Calculations on an O atom (neighbours Zn at 1.92 Å (which has 3 O), Zn at 1.96 Å (4 O), Zn at 2.03 Å (3 O), In at 2.35 Å (5 O); 2.66 Å from the defect) at an O vacancy (charge 0; the missing O was bonded to 1 Ga and 3 Zn; nearest metals Zn at 1.4 Å, Ga at 1.6 Å, Zn at 2.4 Å, Zn at 2.6 Å and Zn at 3.3 Å) in amorphous In-Ga-Zn-O (In:Ga:Zn = 1:3:6) with r²SCAN with half a core hole (remark: such values missed their lab check; a learned potential made the glass; includes a lasting rearrangement of the glass) yield a shift of the onset of the O K-edge absorption (relative to the same atom without the defect) of -0.38 eV and a shift of the centroid of the O K-edge absorption (relative to the same atom without the defect) of -0.18 eV.

With r²SCAN with a full core hole, we obtain for an O atom (neighbours Ga at 1.85 Å (which has 4 O), Ga at 1.95 Å (5 O), Zn at 2.10 Å (4 O), In at 2.24 Å (5 O); 2.92 Å from the defect) at an O vacancy (charge +2; the missing O was bonded to 2 In and 1 Ga; nearest metals In at 2.6 Å, In at 2.6 Å, Zn at 2.8 Å, In at 2.9 Å and Ga at 3.1 Å) in amorphous InGaZnO4 (cooled at 270 K/ps) (remark: such values missed their lab check; a learned potential made the glass) a shift of the onset of the O K-edge absorption (relative to the same atom without the defect) of 0.40 eV and a shift of the centroid of the O K-edge absorption (relative to the same atom without the defect) of 0.47 eV.

With r²SCAN with half a core hole, we obtain for an O atom (of a hydroxyl; neighbours Zn at 1.99 Å (which has 4 O), Zn at 2.04 Å (4 O), Zn at 2.16 Å (5 O); H at 1.024 Å; 1.02 Å from the defect) at interstitial H (charge +1; as a hydroxyl; nearest metals Zn at 2.2 Å, Zn at 2.4 Å, Zn at 2.5 Å, Zn at 2.6 Å and Zn at 3.0 Å) in amorphous indium zinc oxide with an atomic In:Zn ratio of 1:5 (remark: such values missed their lab check; a learned potential made the glass; includes a lasting rearrangement of the glass) a shift of the onset of the O K-edge absorption (relative to the same atom without the defect) of 1.59 eV and a shift of the centroid of the O K-edge absorption (relative to the same atom without the defect) of 1.58 eV.

Calculations on an O atom (neighbours Zn at 1.97 Å (which has 4 O), Zn at 1.97 Å (4 O), Ga at 2.00 Å (5 O), Zn at 2.08 Å (4 O); 2.56 Å from the defect) at an O vacancy (charge +2; the missing O was bonded to 4 Zn; nearest metals Zn at 1.9 Å, Zn at 2.2 Å, Zn at 2.4 Å, Zn at 2.7 Å and Zn at 2.9 Å) in amorphous In-Ga-Zn-O (In:Ga:Zn = 1:1:2) with r²SCAN with a full core hole (remark: such values missed their lab check; a learned potential made the glass) yield a shift of the onset of the O K-edge absorption (relative to the same atom without the defect) of -0.17 eV and a shift of the centroid of the O K-edge absorption (relative to the same atom without the defect) of -0.07 eV.

With LAK with a full core hole on r²SCAN geometries, we obtain for an O atom (of a hydroxyl; neighbours Zn at 1.98 Å (which has 4 O), Zn at 2.00 Å (4 O), Zn at 2.09 Å (4 O); H at 1.022 Å; 1.02 Å from the defect) at interstitial H (charge +1; as a hydroxyl; nearest metals Zn at 2.3 Å, Zn at 2.3 Å, Zn at 2.7 Å, Zn at 2.7 Å and Ga at 2.8 Å) in amorphous In-Ga-Zn-O (In:Ga:Zn = 2:1:3) (remark: such values missed their lab check; a learned potential made the glass) a shift of the onset of the O K-edge absorption (relative to the same atom without the defect) of 1.98 eV and a shift of the centroid of the O K-edge absorption (relative to the same atom without the defect) of 1.14 eV.

With r²SCAN with a full core hole, we obtain for an O atom (of a hydroxyl; neighbours Ga at 1.95 Å (which has 4 O), In at 2.20 Å (5 O), In at 2.35 Å (6 O); H at 0.990 Å; 0.99 Å from the defect) at interstitial H (charge +1; as a hydroxyl; nearest metals Ga at 2.4 Å, In at 2.5 Å, In at 2.8 Å, In at 2.9 Å and In at 3.0 Å) in amorphous In-Ga-Zn-O (In:Ga:Zn = 3:2:1) (remark: such values missed their lab check; a learned potential made the glass) a shift of the onset of the O K-edge absorption (relative to the same atom without the defect) of 2.01 eV and a shift of the centroid of the O K-edge absorption (relative to the same atom without the defect) of 1.01 eV.

With r²SCAN with half a core hole, we obtain for an O atom (neighbours Ga at 1.85 Å (which has 4 O), Ga at 1.91 Å (4 O), Zn at 2.11 Å (4 O); 1.55 Å from the defect) at an O vacancy (charge +2; the missing O was bonded to 2 Ga and 2 Zn; nearest metals Ga at 1.8 Å, Ga at 2.0 Å, Zn at 2.1 Å, Zn at 2.6 Å and Zn at 3.4 Å) in amorphous gallium zinc oxide with an atomic Ga:Zn ratio of 1:1 (remark: such values missed their lab check; a learned potential made the glass) a shift of the onset of the O K-edge absorption (relative to the same atom without the defect) of 0.23 eV and a shift of the centroid of the O K-edge absorption (relative to the same atom without the defect) of -0.33 eV.

With r²SCAN with a full core hole, we obtain for an O atom (neighbours Ga at 1.92 Å (which has 4 O), Zn at 1.96 Å (4 O), Zn at 2.03 Å (3 O), Zn at 2.15 Å (5 O); 2.89 Å from the defect) at an O vacancy (charge 0; the missing O was bonded to 1 Ga and 2 Zn; nearest metals Ga at 1.5 Å, Zn at 1.7 Å, Zn at 2.2 Å, Zn at 3.1 Å and Zn at 3.2 Å) in amorphous In-Ga-Zn-O (In:Ga:Zn = 1:1:4) (remark: such values missed their lab check; a learned potential made the glass) a shift of the onset of the O K-edge absorption (relative to the same atom without the defect) of -0.34 eV and a shift of the centroid of the O K-edge absorption (relative to the same atom without the defect) of 0.15 eV.

With LAK with a full core hole on r²SCAN geometries, we obtain for an O atom (neighbours Ga at 1.86 Å (which has 3 O), In at 2.06 Å (5 O), In at 2.11 Å (5 O); 2.39 Å from the defect) at an O vacancy (charge 0; the missing O was bonded to 2 In and 1 Ga; nearest metals Ga at 1.6 Å, In at 1.9 Å, In at 2.6 Å, Ga at 3.1 Å and In at 3.6 Å) in amorphous indium gallium oxide with an atomic In:Ga ratio of 2:1 (remark: such values missed their lab check; a learned potential made the glass) a shift of the onset of the O K-edge absorption (relative to the same atom without the defect) of -0.49 eV and a shift of the centroid of the O K-edge absorption (relative to the same atom without the defect) of -0.12 eV.

With r²SCAN with half a core hole, we obtain for an O atom (neighbours In at 2.08 Å (which has 5 O), In at 2.20 Å (6 O), In at 2.29 Å (5 O), In at 2.45 Å (6 O); 2.32 Å from the defect) at an O vacancy (charge +2; the missing O was bonded to 4 In; nearest metals In at 2.5 Å, In at 2.5 Å, In at 2.5 Å, In at 2.7 Å and In at 3.5 Å) in In2O3 with an amorphous structure (remark: such values missed their lab check; a learned potential made the glass) a shift of the onset of the O K-edge absorption (relative to the same atom without the defect) of -0.86 eV and a shift of the centroid of the O K-edge absorption (relative to the same atom without the defect) of -0.47 eV.

Calculations on an O atom (of a hydroxyl; neighbours Zn at 1.91 Å (which has 4 O), Zn at 1.96 Å (4 O); H at 0.984 Å; 0.98 Å from the defect) at interstitial H (charge +1; as a hydroxyl; nearest metals Zn at 2.3 Å, Zn at 2.4 Å, Ga at 2.5 Å, Zn at 2.8 Å and Zn at 3.0 Å) in amorphous gallium zinc oxide with an atomic Ga:Zn ratio of 1:2 with r²SCAN with a full core hole (remark: such values missed their lab check; a learned potential made the glass) yield a shift of the onset of the O K-edge absorption (relative to the same atom without the defect) of 1.59 eV and a shift of the centroid of the O K-edge absorption (relative to the same atom without the defect) of 1.05 eV.

With LAK with a full core hole on r²SCAN geometries, we obtain for an O atom (neighbours Ga at 1.83 Å (which has 4 O), Ga at 1.85 Å (4 O), In at 2.09 Å (6 O); 3.5 Å from the defect) at an O vacancy (charge +2; the missing O was bonded to 1 In and 2 Ga; nearest metals In at 2.4 Å, Ga at 2.5 Å, Ga at 2.6 Å, Ga at 2.8 Å and Ga at 3.2 Å) in amorphous indium gallium oxide with an atomic In:Ga ratio of 1:2 (remark: such values missed their lab check; a learned potential made the glass; includes a lasting rearrangement of the glass) a shift of the onset of the O K-edge absorption (relative to the same atom without the defect) of -0.52 eV and a shift of the centroid of the O K-edge absorption (relative to the same atom without the defect) of -0.04 eV.

With r²SCAN with a full core hole, we obtain for an O atom (of a hydroxyl; neighbours Ga at 1.91 Å (which has 4 O), Ga at 1.98 Å (5 O), In at 2.50 Å (6 O); H at 0.983 Å; 0.98 Å from the defect) at interstitial H (charge +1; as a hydroxyl; nearest metals Ga at 2.4 Å, Ga at 2.5 Å, Ga at 2.8 Å, Ga at 2.8 Å and In at 3.2 Å) in amorphous In-Ga-Zn oxide (In:Ga:Zn = 2:3:1) (remark: such values missed their lab check; a learned potential made the glass) a shift of the onset of the O K-edge absorption (relative to the same atom without the defect) of 2.47 eV and a shift of the centroid of the O K-edge absorption (relative to the same atom without the defect) of 1.11 eV.

With r²SCAN with half a core hole, we obtain for an O atom (of a hydroxyl; neighbours Ga at 2.00 Å (which has 6 O), In at 2.14 Å (6 O); H at 0.979 Å; 0.98 Å from the defect) at interstitial H (charge +1; as a hydroxyl; nearest metals Ga at 2.5 Å, In at 2.5 Å, Ga at 2.7 Å, In at 2.7 Å and Ga at 3.0 Å) in amorphous indium gallium oxide with an atomic In:Ga ratio of 3:1 (remark: such values missed their lab check; a learned potential made the glass; includes a lasting rearrangement of the glass) a shift of the onset of the O K-edge absorption (relative to the same atom without the defect) of 1.62 eV and a shift of the centroid of the O K-edge absorption (relative to the same atom without the defect) of 1.02 eV.

Calculations on an O atom (neighbours Ga at 1.85 Å (which has 4 O), Ga at 1.85 Å (4 O), In at 2.31 Å (5 O); 2.44 Å from the defect) at an O vacancy (charge 0; the missing O was bonded to 2 In and 2 Ga; nearest metals In at 1.9 Å, Ga at 2.1 Å, Ga at 2.2 Å, In at 2.4 Å and Zn at 2.9 Å) in amorphous In-Ga-Zn-O (In:Ga:Zn = 2:1:2) with r²SCAN with a full core hole (remark: such values missed their lab check; a learned potential made the glass; it may ionize in a larger cell) yield a shift of the onset of the O K-edge absorption (relative to the same atom without the defect) of -0.14 eV and a shift of the centroid of the O K-edge absorption (relative to the same atom without the defect) of -0.08 eV.

Calculations on an O atom (neighbours Zn at 1.97 Å (which has 4 O), In at 2.15 Å (4 O), In at 2.22 Å (6 O), In at 2.34 Å (6 O); 2.69 Å from the defect) at an O vacancy (charge +2; the missing O was bonded to 3 In; nearest metals In at 2.0 Å, In at 2.5 Å, In at 3.4 Å, In at 3.5 Å and In at 3.7 Å) in amorphous indium zinc oxide with an atomic In:Zn ratio of 2:1 with r²SCAN with a full core hole (remark: such values missed their lab check; a learned potential made the glass) yield a shift of the onset of the O K-edge absorption (relative to the same atom without the defect) of -0.68 eV and a shift of the centroid of the O K-edge absorption (relative to the same atom without the defect) of -0.01 eV.

With LAK with a full core hole on r²SCAN geometries, we obtain for an O atom (of a hydroxyl; neighbours Zn at 1.88 Å (which has 4 O), Zn at 1.97 Å (5 O); H at 0.972 Å; 0.97 Å from the defect) at interstitial H (charge +1; as a hydroxyl; nearest metals Zn at 2.3 Å, Zn at 2.5 Å, Zn at 2.8 Å, Ga at 3.1 Å and Zn at 3.1 Å) in amorphous In-Ga-Zn-O (In:Ga:Zn = 3:1:2) (remark: such values missed their lab check; a learned potential made the glass) a shift of the onset of the O K-edge absorption (relative to the same atom without the defect) of 2.51 eV and a shift of the centroid of the O K-edge absorption (relative to the same atom without the defect) of 1.09 eV.

With r²SCAN with a full core hole, we obtain for an O atom (neighbours Ga at 1.85 Å (which has 5 O), Ga at 1.87 Å (4 O), Ga at 2.02 Å (5 O); 1.45 Å from the defect) at an O vacancy (charge +2; the missing O was bonded to 3 Ga; nearest metals Ga at 1.8 Å, Ga at 2.0 Å, Ga at 2.4 Å, Ga at 3.2 Å and Ga at 3.2 Å) in amorphous gallium zinc oxide with an atomic Ga:Zn ratio of 5:1 (remark: such values missed their lab check; a learned potential made the glass) a shift of the onset of the O K-edge absorption (relative to the same atom without the defect) of -0.13 eV and a shift of the centroid of the O K-edge absorption (relative to the same atom without the defect) of 0.10 eV.

Calculations on an O atom (neighbours Zn at 1.91 Å (which has 4 O), Zn at 2.00 Å (4 O), Zn at 2.01 Å (4 O), In at 2.13 Å (4 O); 2.89 Å from the defect) at an O vacancy (charge 0; the missing O was bonded to 1 In and 2 Zn; nearest metals Zn at 1.4 Å, Zn at 1.7 Å, In at 1.9 Å, Zn at 3.4 Å and Zn at 3.5 Å) in amorphous indium zinc oxide with an atomic In:Zn ratio of 1:1 with LAK with a full core hole on r²SCAN geometries (remark: such values missed their lab check; a learned potential made the glass) yield a shift of the onset of the O K-edge absorption (relative to the same atom without the defect) of 0.04 eV and a shift of the centroid of the O K-edge absorption (relative to the same atom without the defect) of -0.03 eV.

Calculations on an O atom (neighbours Zn at 1.94 Å (which has 4 O), Ga at 1.99 Å (4 O), In at 2.10 Å (4 O), Zn at 2.11 Å (5 O); 2.41 Å from the defect) at an O vacancy (charge +2; the missing O was bonded to 1 In, 1 Ga and 1 Zn; nearest metals Zn at 2.5 Å, In at 2.8 Å, Ga at 2.9 Å, Ga at 3.2 Å and Zn at 3.3 Å) in amorphous In-Ga-Zn-O (In:Ga:Zn = 1:2:1) with LAK with a full core hole on r²SCAN geometries (remark: such values missed their lab check; a learned potential made the glass) yield a shift of the onset of the O K-edge absorption (relative to the same atom without the defect) of -0.27 eV and a shift of the centroid of the O K-edge absorption (relative to the same atom without the defect) of -0.19 eV.

Calculations on an O atom (neighbours Ga at 1.85 Å (which has 4 O), In at 2.15 Å (5 O), In at 2.22 Å (6 O), In at 2.23 Å (5 O); 1.47 Å from the defect) at an O vacancy (charge +2; the missing O was bonded to 3 In and 1 Ga; nearest metals In at 2.0 Å, In at 2.1 Å, Ga at 2.3 Å, In at 2.5 Å and Ga at 3.3 Å) in amorphous indium gallium oxide with an atomic In:Ga ratio of 1:1 with r²SCAN with a full core hole (remark: such values missed their lab check; a learned potential made the glass) yield a shift of the onset of the O K-edge absorption (relative to the same atom without the defect) of 0.12 eV and a shift of the centroid of the O K-edge absorption (relative to the same atom without the defect) of 0.26 eV.

Calculations on an O atom (neighbours Ga at 1.87 Å (which has 4 O), Ga at 1.91 Å (3 O), Ga at 1.95 Å (5 O); 3.55 Å from the defect) at an O vacancy (charge 0; the missing O was bonded to 4 Ga; nearest metals Ga at 2.0 Å, Ga at 2.1 Å, Ga at 2.3 Å, Ga at 2.3 Å and Ga at 3.1 Å) in Ga2O3 with an amorphous structure with LAK with a full core hole on r²SCAN geometries (remark: such values missed their lab check; a learned potential made the glass) yield a shift of the onset of the O K-edge absorption (relative to the same atom without the defect) of -1.16 eV and a shift of the centroid of the O K-edge absorption (relative to the same atom without the defect) of -0.04 eV.

Calculations on an O atom (neighbours Ga at 1.87 Å (which has 4 O), Ga at 1.90 Å (4 O), Ga at 1.91 Å (4 O); 2.51 Å from the defect) at an O vacancy (charge 0; the missing O was bonded to 2 Ga and 1 Zn; nearest metals Ga at 1.6 Å, Zn at 1.8 Å, Ga at 2.3 Å, Ga at 2.5 Å and Zn at 3.4 Å) in amorphous Ga-Zn oxide (Ga:Zn = 2:1) with r²SCAN with half a core hole (remark: such values missed their lab check; a learned potential made the glass) yield a shift of the onset of the O K-edge absorption (relative to the same atom without the defect) of 0.18 eV and a shift of the centroid of the O K-edge absorption (relative to the same atom without the defect) of -0.33 eV.

Calculations on an O atom (of a hydroxyl; neighbours Zn at 2.11 Å (which has 5 O), Zn at 2.13 Å (4 O), In at 2.32 Å (5 O); H at 0.989 Å; 0.99 Å from the defect) at interstitial H (charge +1; as a hydroxyl; nearest metals Zn at 2.4 Å, Zn at 2.5 Å, Zn at 2.6 Å, In at 2.7 Å and Zn at 3.0 Å) in amorphous In-Zn oxide (In:Zn = 1:2) with LAK with a full core hole on r²SCAN geometries (remark: such values missed their lab check; a learned potential made the glass) yield a shift of the onset of the O K-edge absorption (relative to the same atom without the defect) of 1.83 eV and a shift of the centroid of the O K-edge absorption (relative to the same atom without the defect) of 1.03 eV.

With r²SCAN with half a core hole, we obtain for an O atom (of a hydroxyl; neighbours Zn at 2.08 Å (which has 4 O), Zn at 2.08 Å (4 O), In at 2.17 Å (6 O); H at 0.987 Å; 0.99 Å from the defect) at interstitial H (charge +1; as a hydroxyl; nearest metals Zn at 2.5 Å, Zn at 2.5 Å, In at 2.6 Å, In at 2.7 Å and In at 2.8 Å) in amorphous In-Ga-Zn-O (In:Ga:Zn = 1:3:2) (remark: such values missed their lab check; a learned potential made the glass) a shift of the onset of the O K-edge absorption (relative to the same atom without the defect) of 2.42 eV and a shift of the centroid of the O K-edge absorption (relative to the same atom without the defect) of 1.43 eV.

Calculations on a hydroxyl's O at interstitial H (charge +1) in amorphous In-Ga-Zn oxide (In:Ga:Zn = 5:1:3) with r²SCAN with half a core hole (remark: such values missed their lab check; a learned potential made the glass; some sites aren't minima in HSE06; some sites include a lasting rearrangement of the glass) yield a shift of the onset of the O K-edge absorption (relative to the same atom without the defect, mean over 25 sites) of 2.01 eV, a shift of the onset of the O K-edge absorption (relative to the same atom without the defect, lowest of 25 sites) of 1.36 eV, a shift of the onset of the O K-edge absorption (relative to the same atom without the defect, highest of 25 sites) of 2.50 eV, a scatter (1σ) of the shift of the onset of the O K-edge absorption (over 25 sites) of 0.31 eV, a shift of the onset of the O K-edge absorption (relative to the same atom without the defect, mean over the 8 sites where it's bonded to 2 In and 1 Zn) of 2.09 eV and a shift of the onset of the O K-edge absorption (relative to the same atom without the defect, mean over the 7 sites where it's bonded to 3 In) of 1.81 eV.

With r²SCAN with half a core hole, we obtain for an O atom (of a hydroxyl; neighbours Zn at 2.05 Å (which has 5 O), In at 2.26 Å (6 O), In at 2.27 Å (6 O); H at 0.968 Å; 0.97 Å from the defect) at interstitial H (charge +1; as a hydroxyl; nearest metals Zn at 2.5 Å, In at 2.7 Å, In at 2.8 Å, In at 2.8 Å and In at 3.4 Å) in amorphous In-Ga-Zn-O (In:Ga:Zn = 10:1:1) (remark: such values missed their lab check; a learned potential made the glass) a shift of the onset of the O K-edge absorption (relative to the same atom without the defect) of 2.57 eV and a shift of the centroid of the O K-edge absorption (relative to the same atom without the defect) of 1.55 eV.

With r²SCAN with half a core hole, we obtain for an O atom (of a hydroxyl; neighbours Zn at 1.96 Å (which has 4 O), Zn at 2.06 Å (4 O), In at 2.22 Å (6 O); H at 0.984 Å; 0.98 Å from the defect) at interstitial H (charge +1; as a hydroxyl; nearest metals Zn at 2.4 Å, Zn at 2.4 Å, In at 2.7 Å, In at 2.9 Å and Ga at 3.0 Å) in amorphous In-Ga-Zn-O (In:Ga:Zn = 3:1:1) (remark: such values missed their lab check; a learned potential made the glass) a shift of the onset of the O K-edge absorption (relative to the same atom without the defect) of 2.20 eV and a shift of the centroid of the O K-edge absorption (relative to the same atom without the defect) of 1.56 eV.

Calculations on an O atom (neighbours Zn at 2.00 Å (which has 5 O), Zn at 2.02 Å (4 O), Zn at 2.16 Å (5 O), In at 2.18 Å (5 O); 2.75 Å from the defect) at an O vacancy (charge 0; the missing O was bonded to 3 In; nearest metals In at 1.8 Å, In at 1.9 Å, In at 2.2 Å, Zn at 3.4 Å and Zn at 3.5 Å) in amorphous In-Zn oxide (In:Zn = 5:1) with r²SCAN with a full core hole (remark: such values missed their lab check; a learned potential made the glass; it may ionize in a larger cell; includes a lasting rearrangement of the glass) yield a shift of the onset of the O K-edge absorption (relative to the same atom without the defect) of -0.53 eV and a shift of the centroid of the O K-edge absorption (relative to the same atom without the defect) of 0.04 eV.

Calculations on an O atom (neighbours In at 2.14 Å (which has 5 O), In at 2.20 Å (6 O), In at 2.26 Å (6 O), In at 2.27 Å (5 O); 3.6 Å from the defect) at an O vacancy (charge +2; the missing O was bonded to 3 In; nearest metals In at 2.3 Å, In at 2.4 Å, In at 2.8 Å, In at 3.6 Å and In at 3.6 Å) in amorphous In-Ga-Zn oxide (In:Ga:Zn = 4:1:1) with r²SCAN with half a core hole (remark: such values missed their lab check; a learned potential made the glass; includes a lasting rearrangement of the glass) yield a shift of the onset of the O K-edge absorption (relative to the same atom without the defect) of -0.41 eV and a shift of the centroid of the O K-edge absorption (relative to the same atom without the defect) of -0.22 eV.

With r²SCAN with half a core hole, we obtain for an O atom (neighbours Ga at 1.87 Å (which has 4 O), Ga at 1.90 Å (4 O), Ga at 2.03 Å (4 O); 2.38 Å from the defect) at an O vacancy (charge 0; the missing O was bonded to 1 In and 2 Ga; nearest metals Ga at 1.4 Å, In at 1.7 Å, Ga at 2.6 Å, Ga at 3.5 Å and Ga at 3.5 Å) in amorphous indium gallium oxide with an atomic In:Ga ratio of 1:5 (remark: such values missed their lab check; a learned potential made the glass; includes a lasting rearrangement of the glass) a shift of the onset of the O K-edge absorption (relative to the same atom without the defect) of -0.24 eV and a shift of the centroid of the O K-edge absorption (relative to the same atom without the defect) of -0.02 eV.

Calculations on an O atom (of a hydroxyl; neighbours Zn at 1.91 Å (which has 4 O), In at 2.18 Å (6 O); H at 0.973 Å; 0.97 Å from the defect) at interstitial H (charge +1; as a hydroxyl; nearest metals Zn at 2.4 Å, Ga at 2.6 Å, In at 2.7 Å, Ga at 2.9 Å and Ga at 3.3 Å) in amorphous In-Ga-Zn-O (In:Ga:Zn = 1:4:1) with LAK with a full core hole on r²SCAN geometries (remark: such values missed their lab check; a learned potential made the glass) yield a shift of the onset of the O K-edge absorption (relative to the same atom without the defect) of 1.17 eV and a shift of the centroid of the O K-edge absorption (relative to the same atom without the defect) of 0.62 eV.